DFT results

## m-ZrO2, (Ga_{Zr} + Cl_{O}) complex, charge +1, spin 1/2, on the O site with 3 Zr at a mean 2.09 Å, about C1 symmetry, nucleus: Zr with 7 O at 2.06 to 2.37 Å, 2.11 Å from the atom with the most spin
PBEsol on HSE06 geometries results
remark: this charge is never the stable one
e²qQ/h (⁹¹Zr): -33.6 MHz
∫(ρ↑ − ρ↓) dV over the atom's Voronoi cell: -0.005 electrons

## ZrHfO4 in #7, (W_{Hf} + F_{O}) complex, polar orthorhombic phase, Hf and Zr in alternate (001) planes, charge -1, spin 1, on the O site with 2 Hf and 1 Zr at a mean 2.11 Å, about C1 symmetry, nucleus: Zr with 7 O at 2.04 to 2.28 Å, 3.39 Å from the atom with the most spin
DFT-HSE06 results
remark: not checked against measurements
e²qQ/h (⁹¹Zr): 17.8 MHz
asymmetry of the EFG tensor: 0.39